DFT results

compound & functional & remark & result \\
\hline
chlorine incorporated in place of oxygen in an amorphous In-Ga-O network (In-to-Ga ratio of 2 to 1) & HISS & a learned potential made the glass; not checked against measurements; some sites trap no further electrons; some of its traps are shallow in r2SCAN, and may ionise in a larger cell & σ of ε(+1/-1) over sites 0.31 eV \\
interstitial oxygen in low-density amorphous InGaZnO$_{4}$ (5.24 g/cm³) & HISS & a learned potential made the glass; not checked against measurements, and a related check on crystals missed & σ of ε(0/-2) over sites 0.22 eV; standard deviation across defect sites of the 0/-2 thermodynamic transition level measured from the valence band edge 0.23 eV \\